First-principles data

With a mean-field microkinetic model on rev-vdW-DF2 (worse than guessing on published processes), we obtain for Rh thermal ALD on Rh(111) with RhCl3 as the precursor and SiH4 as the co-reactant (doses: 10 Pa for 2 s then 100 Pa for 10 s, with 5 s purges) (remark: this model missed its lab check; some by-products' volatility is assumed; by-products leave only because the model's crowding weakens their binding; self-limited growth; growth may be false, as a reactant would probably just condense) a net areal density of Rh atoms added per cycle at 300 °C of 18 atoms/nm².